Computed values

According to B1WC, Sr3CaBr8 in I4/mmm (+3% uniaxial strain along [001], other dimensions held) has a theoretical lowest direct band-gap energy E_dir of 5.049 eV.
According to HSEsol, Ti2AgPdGa2 in P-6m2 (at 12 gigapascals) has a cell volume per atom of 14.2 Å³/atom.
According to PET-OMAD-S (machine-learned potential), Ag2TlBSe4 in I-4 has a bulk elastic modulus of 60 GPa.
According to r2SCAN, KYS2 in R-3m has a theoretical lowest direct band-gap energy E_dir of 3.450 eV.
According to r²SCAN+D3(BJ)-ATM, Ta2SiP in P4mm has a DOS near EF (about ±0.2 eV) of 0.451 states/eV per atom, a mean magnitude of the group velocity on the Fermi surface of 4.753 10⁵ m/s, a direction-averaged Drude plasma frequency of 4.574 eV, an ωp (basal plane) of 5.189 eV, an intraband plasma frequency ωp (E ∥ c) of 2.985 eV and a ⟨ρλ⟩ (orientational average) of 13.36 10⁻¹⁶ Ω m².
At the PBEsol level, HfMo3C2N2 in P3m1 shows an elastic stiffness c33 of 735.9 GPa, an elastic stiffness c44 of 241.9 GPa, a VRH Poisson's ratio of 0.233, a longitudinal sound speed in the polycrystalline material of 7.762 km/s, a transverse acoustic velocity vT in polycrystalline form of 4.578 km/s and a Debye temperature from elastic constants of 689.3 K.
At the PBEsol level, AgCu5 in P4/mmm shows an elastic stiffness c33 of 175.0 GPa, an elastic stiffness c44 of 81.02 GPa, a VRH Poisson's ratio of 0.356, a longitudinal sound speed in the polycrystalline material of 4.812 km/s, a transverse acoustic velocity vT in polycrystalline form of 2.274 km/s and a Debye temperature from elastic constants of 330.4 K.
At the PET-OMAD-S (machine-learned potential) level, InAsO4 in Cmmm (remark: without LO-TO splitting) shows a maximum zone-center phonon frequency (no LO-TO splitting) of 758 cm⁻¹.
At the rev-vdW-DF2 level, WTe2 in R3m shows a cell volume per atom of 25.9 Å³/atom.
At the PBEsol level, InAlO3 in R3c (remark: without LO-TO splitting) shows a maximum zone-center phonon frequency (no LO-TO splitting) of 675 cm⁻¹.
At the PBEsol level, palmierite-type Ba3Nb2O8 in R-3m (remark: without LO-TO splitting) shows a maximum zone-center phonon frequency (no LO-TO splitting) of 847 cm⁻¹.
At the LDA level, Ir2AlGa in Fm-3m shows a DOS near EF (about ±0.2 eV) of 0.416 states/eV per atom and a mean magnitude of the group velocity on the Fermi surface of 3.682 10⁵ m/s.
At the r2SCAN level, KCuI2 in I-42d (remark: without LO-TO splitting) shows a maximum zone-center phonon frequency (no LO-TO splitting) of 149 cm⁻¹.
According to r2SCAN, Y2HfNbSi2 in P-4m2 (on the lattice of Y2TaNbSi2) has a DOS near EF (about ±0.2 eV) of 0.837 states/eV per atom, a direction-averaged Drude plasma frequency of 2.716 eV, an ωp (basal plane) of 2.918 eV, an intraband plasma frequency ωp (E ∥ c) of 2.257 eV, a ⟨ρλ⟩ (orientational average) of 21.47 10⁻¹⁶ Ω m² and a resistivity–mean free path product in the basal plane of 17.88 10⁻¹⁶ Ω m².
At the r2SCAN level, InAl3SbAs3 in P3m1 shows a min. optical phonon freq. at Γ (imag. as negative) of 40.60 cm⁻¹.
At the MACE-MPA-0+D3(BJ) (machine-learned potential) level, K2NaRhI4Br2 in C2/m (remark: without LO-TO splitting) shows a maximum zone-center phonon frequency (no LO-TO splitting) of 219 cm⁻¹.